Computed values

With r2SCAN, we obtain for tetragonal ordered ZnS$_{0.5}$Se$_{0.5}$ (space group I$\bar{4}$2d) a ΔE$_f$ of -0.9 eV/atom.
Calculations on cubic BaZrRhAl (space group F$\bar{4}$3m) with PBEsol yield a ΔE$_f$ of 0.1 eV/atom.
With r2SCAN, we obtain for cubic K$_4$AuCl$_3$ (space group Pm$\bar{3}$m) a ΔE$_f$ of -1.7 eV/atom.
With HSE06, we obtain for hexagonal YNi$_3$Zn$_2$ (space group P6/mmm) a ΔE$_f$ of -0.3 eV/atom.